First-principles data

Task: estimate the DFT (PBEsol) result for Fe₃Ni₃SbAs₂ (space group P6̄2m, hexagonal) (remark: not the ground state).
Answer: V/N 13.0 Å3/atom

Q: What does r2SCAN meta-GGA give for Pd2PtSn (space group P4/mmm) (-3% biaxial strain in the (001) plane) (remark: without LO-TO splitting)?
A: The highest phonon wavenumber at q = 0 (without LO–TO splitting) is 219 cm⁻¹.

Task: estimate the DFT (PBEsol) result for BaCaPdGa (space group R3m, rhombohedral).
Answer: V/N 31.7 Å3/atom

Q: What does r2SCAN meta-GGA give for ordered In₀.₅Al₀.₂₅Ga₀.₂₅Sb₀.₂₅As₀.₇₅ (space group Cm, monoclinic)?
A: The maximum phonon frequency at Γ (simulation cell) is 347.8 cm⁻¹ and the mixing enthalpy with respect to Cm In₂Al₂SbAs₃ and Cm In₂Ga₂SbAs₃ is 10.49 meV/atom.

Q: What does r2SCAN meta-GGA give for YPt₂Pd (space group Cmmm, orthorhombic)?
A: The a-axis length is 5.750 Å, the unit-cell parameter b is 5.751 Å, the lattice parameter c is 4.158 Å, the density is 14.14 g/cm^3, the mean distance to the closest neighbouring atom is 2.875 Å and the average nearest-neighbor distance around Y (CN = 12) is 2.897 Å.

Q: What does r2SCAN meta-GGA give for In₂STe₂ (space group I4₁md, tetragonal)?
A: The V/N is 41.1 Å3/atom.

Q: What does DFT-LDA give for K2HfNbO6 (space group Fm-3m)?
A: The formation energy per atom is -2.89 eV per atom.

Task: estimate the Stillinger-Weber (force field) result for ordered ZnSe₀.₄Te₀.₆ (space group I4̄m2, tetragonal).
Answer: bulk modulus B 70 GPa

Task: estimate the HSE06 hybrid DFT result for CsKCd2OSe2 (space group Cm).
Answer: V/N 28.4 Å3/atom

Q: What does rVV10 give for YIn2SbTe6 (space group Pm)?
A: The min. optical phonon freq. at Γ (imag. as negative) is 24.00 cm⁻¹.

Q: What does MACE-MPA-0 (machine-learned potential) give for AgAlSiO₄ (space group I4̄, tetragonal)?
A: The formation energy per atom is -2.45 eV per atom.

Task: estimate the MACE-MPA-0 (machine-learned potential) result for Cs₃CdH₅ (space group I4/mcm, tetragonal).
Answer: V/N 24.9 Å3/atom

Task: estimate the HSE12s result for Sc3GaN4 (space group Cmmm) (on the lattice of Sc3InN4).
Answer: calculated lowest direct bandgap 1.850 eV

Task: estimate the r2SCAN meta-GGA result for ScAu2Ga (space group Fm-3m).
Answer: V/N 17.7 Å3/atom

Task: estimate the r2SCAN meta-GGA result for Sr2PtPd (space group Fm-3m).
Answer: average DOS within approximately ±0.2 eV of the Fermi level 0.142 states/eV per atom, Hill shear modulus 24.44 GPa, E_VRH 63.93 GPa, C11 88.35 GPa, C12 39.06 GPa and C44 24.30 GPa

Task: estimate the DFT (PBEsol) result for CsRb₂Au₃Sb₂ (space group R3̄m, rhombohedral).
Answer: calculated lowest direct bandgap 1.101 eV

Q: What does r2SCAN meta-GGA give for MgHg₂S₃ (space group Cc, monoclinic)?
A: The hole effective mass m_h* harmonically averaged over directions is 0.389 m0.

Task: estimate the r2SCAN meta-GGA result for LiAuTe (space group F-43m).
Answer: average DOS within approximately ±0.2 eV of the Fermi level 0.020 states/eV per atom

Task: estimate the EAM (force field) result for NiPt₂Au₉ (space group C2/m, monoclinic) (under biaxial strain of +3% in the (001) plane).
Answer: V/N 16.5 Å3/atom

Q: What does HSE06 hybrid DFT give for CdTe (space group P4₂/mnm, tetragonal)?
A: The calculated lowest direct bandgap is 1.634 eV.
In the lab, CdTe (zinc blende, F-43m) shows a band gap of 1.5 eV.

Q: What does DFT (PBEsol) give for ordered LiCl₀.₇₅Br₀.₂₅ (space group Pm3̄m, cubic) (under biaxial strain of -1.2% in the (001) plane) (remark: without LO-TO splitting)?
A: The highest phonon wavenumber at q = 0 (without LO–TO splitting) is 327 cm⁻¹.

Q: What does DFT (PBEsol) give for K₂TiO₃ (space group Imm2, orthorhombic) (remark: without LO-TO splitting)?
A: The highest phonon wavenumber at q = 0 (without LO–TO splitting) is 823 cm⁻¹.

Q: What does optB88-vdW give for CoSi (space group Pnma) (-1.2% biaxial strain in the (001) plane)?
A: The V/N is 11.6 Å3/atom.

Q: What does r2SCAN meta-GGA give for ordered Ba₂Zn₀.₅Cd₀.₅ (space group Cmmm, orthorhombic)?
A: The longest Ba–neighbour distance in the first coordination sphere is 4.224 Å.